4H-SiC, pair made of antisite Si on the C sublattice and a C vacancy, 4H phase, q = +2, C lattice site with 4 C–Si distances of 1.89 Å by r2SCAN meta-GGA (remark: such values missed their lab check) → initial-state C 1s binding-energy shift from the perfect crystal (one atom 2.7 Å from the defect's centre, the lower in value of 2 sorts there) 0.98 eV, initial-state C 1s binding-energy shift from the perfect crystal (one atom 2.7 Å from the defect's centre, the higher in value of 2 sorts there) 1.07 eV, initial-state C 1s binding-energy shift from the perfect crystal (one atom 2.8 Å from the defect's centre) 1.03 eV, initial-state C 1s binding-energy shift from the perfect crystal (mean over 2 atoms 3.4 Å from the defect's centre) 1.15 eV, initial-state C 1s binding-energy shift from the perfect crystal (mean over 2 atoms 4.0 Å from the defect's centre) 1.10 eV, initial-state C 1s binding-energy shift from the perfect crystal (one atom 4.5 Å from the defect's centre) 0.99 eV